Computed values

At the HSE06 level, interstitial H near the interface of amorphous HfO2 on amorphous In2O3 (2.1 Å into the amorphous In2O3 from interface 2, bonded to 1 O at charge +1, bonded to 1 In at charge -1) (remark: one site in one model; one charge is only metastable; includes a wider rearrangement of the stack; not converged with the cell's size; its depth differs with its charge; this method missed its lab check) shows an E(+1/-1) − E_V, with E_V of amorphous In2O3 of 3.70 eV, a separation between the amorphous In2O3 conduction-band edge and the +1/-1 trap level, E_C − E_t of -1.66 eV, an E(+1/-1) − E_V, with E_V of amorphous HfO2 of 3.73 eV and a separation between the amorphous HfO2 conduction-band edge and the +1/-1 trap level, E_C − E_t of 1.82 eV.